First-principles data

Q: What does PET-OMat-S (machine-learned potential) give for Ag9InSn2 (space group P-6m2, no. 187) (-1.5% biaxial strain in the (0001) plane)?
A: The strain energy is 4.122 meV atom⁻¹ and the mean in-plane stress σ_∥ (positive = tensile) is -2.288 GPa.

Task: estimate the r2SCAN result for rock salt yttrium nitride (space group Fm-3m, no. 225) (-1.5% biaxial strain in the (111) plane, other dimensions held).
Answer: strain energy 9.055 meV atom⁻¹ and mean in-plane stress σ_∥ (positive = tensile) -6.812 GPa

Task: estimate the PET-OMAD-S (machine-learned potential) result for AgZnGaS3 (space group Cm, no. 8) (+2% biaxial strain in the (001) plane).
Answer: strain energy 4.499 meV atom⁻¹ and mean in-plane stress σ_∥ (positive = tensile) 1.741 GPa

Q: What does r2SCAN give for Cu4ZnHgSn2Se6Te2 (space group Cm, no. 8) (-3% uniaxial strain along [010])?
A: The strain energy is 4.714 meV atom⁻¹ and the tension-positive uniaxial stress is -1.962 GPa.

Task: estimate the MEAM (force field) result for face-centered cubic rhodium (+2% biaxial strain in the (110) plane, other dimensions held).
Answer: strain energy 21.04 meV atom⁻¹ and mean in-plane stress σ_∥ (positive = tensile) 11.66 GPa

Task: estimate the SCAN result for GeSiO4 (space group P-421m) (+0.8% biaxial strain in the (001) plane).
Answer: strain energy 1.302 meV atom⁻¹ and mean in-plane stress σ_∥ (positive = tensile) 3.643 GPa

Task: estimate the rigid-ion Morse (force field) result for zirconium titanate (space group Pmmm, no. 47) (-2.4% uniaxial strain along [010]).
Answer: strain energy 10.08 meV atom⁻¹ and tension-positive uniaxial stress -11.74 GPa

Task: estimate the MACE-MPA-0 (machine-learned potential) result for BaZnSi (space group P63/mmc) (+2.4% biaxial strain in the (10-10) plane, other dimensions held).
Answer: strain energy 9.687 meV atom⁻¹ and mean in-plane stress σ_∥ (positive = tensile) 2.231 GPa